TaCl5 adsorbed on bare Si(100), with buckled dimers (p(2×2)) (coverage 0.85 per nm², intact) was studied in r²SCAN+rVV10 (remark: partly dissociated, with a bond stretched by over 18%; at best metastable, as a reacted form is lower in r2SCAN+rVV10), where its surface deformation energy equals 0.64 eV, its adsorbate strain energy (distortion/interaction analysis) equals 2.45 eV, its interaction energy between the distorted adsorbate and distorted surface equals -5.31 eV, its non-local van der Waals contribution to the adsorption energy equals -0.47 eV, its ΔZPE_ads equals 0.01 eV and its maximum adsorbate vibrational wavenumber (harmonic approximation) equals 404 cm⁻¹.
Within ωB97X-D3(BJ), gaseous WO(NMe2)⁻ (triplet, anion of: (dimethylamido)oxotungsten) (remark: a ground state's spin is unsure) is found to have a net atomic charge of tungsten in the Hirshfeld scheme of -0.16 e, a net atomic charge of oxygen in the Hirshfeld scheme of -0.49 e, a Hirshfeld (stockholder) charge on the dimethylamido moiety of -0.35 e, a Hirshfeld spin on W of 1.99, a Hirshfeld spin on O of -0.02 and a Hirshfeld spin density on the NMe2 ligand of 0.03.
Within transition-state theory on rev-vdW-DF2//r²SCAN+rVV10, the reaction [C4H9O3P]H* + Ru(EtCp)2 → [C4H9O3P]Ru(EtCp)* + EtCpH (Ru(EtCp)2 = bis(ethylcyclopentadienyl)ruthenium) at a full inhibitor layer of butylphosphonic acid (bound by BuPO3H2 + OH* → PC4H10O3* + H2O; 3.3 per nm²), less one molecule per cell, on a-HfO2 with an OH site density of 6.7 sites/nm² (surface cell area 1.19 nm², p = 10 Pa) (remark: not checked against measurements; from a constrained structure, not a true saddle; one patch of a glass that a learned potential made; with estimated vibrations) is found to have a base-10 logarithm of the unimolecular rate constant from the adsorbed state in s⁻¹ at 250 °C of -15.5.
carbon-doped germanium (Fd-3m) with a substitutional dopant concentration of 8.1×10²⁰ cm⁻³ (1.85 at.%) (neutral dopants on a regular lattice, r2SCAN cell of the dopant-free crystal, SOC off, L valley used for the CBM) was studied in TASK on r²SCAN geometries (remark: not checked against measurements; the doped cell is a semimetal), where its Ec(Γ) − E_CBM in the undoped host equals -0.077 eV, its energy above the CBM of the electron valley 0.81 of the way from the zone center to X, without doping equals 0.439 eV and its dopant-induced change in the offset from the band edge of the conduction valley at 0.81 of the Γ–X line equals 0.184 eV.
Within DFT-r2SCAN, a Ni-on-Si substitution in 3C-SiC (total magnetization (μB): 1 for q = +1, 2 for q = 0) (remark: such values missed their lab check) is found to have an E_rel (q = +1, from the q = 0 geometry) of 0.22 eV and an E_rel (q = 0, from the q = +1 geometry) of 0.24 eV.
Within r²SCAN on r²SCAN+rVV10 geometries, an O atom (bonded to S) of intact adsorbed MeSO3H on dried amorphous SiO2, with strained, exposed Si and 1.4 free OH per nm² (coverage 0.69 per nm²) (remark: one small patch, and a learned potential made the glass; the surface is metastable, as it has a lower form; at best metastable, as a reacted form is lower) is found to have a ground-state q_Bader(O) of -1.28 e, a QTAIM charge of O in the presence of the core hole, including the hole's charge of -0.69 e and a ΔN_Bader of the adsorbate (core-hole state minus ground state, overestimates charge transfer) of 0.11.
Within DFT-r2SCAN, a substitutional F impurity in Cu (Fm-3m) (108 atoms in the defect-free supercell) is found to have an intermediate principal component of the force-dipole tensor of 0.9 eV and a greatest principal value of the double-force tensor of 1 eV.
the aqueous cleavage of the Ga-O bond of Ga(OH)2(H2O)-OIn(OH)2(H2O) (a cluster model of an oxide of In, Ga, Zn or Sn, such as IGZO or ITO) by HF2⁻ (3 further explicit waters, etchant at 1 mol/L, a path on which the metal first binds the new group) was studied in r²SCAN-D4/SMD//B3LYP-D4 (remark: this method missed its lab check; the change with temperature is unreliable; rough, as its top isn't a saddle; the metal has fewer neighbors than in many solids, so may react far more easily than its film; the metal may hold too few waters; ωB97M-V's barriers on metals are below measured ones; forms with a further bridge, which can be much lower, were left out), where its log10 of the Eyring rate constant per bond (s⁻¹) at 80 °C and 1 M etchant equals 9.7.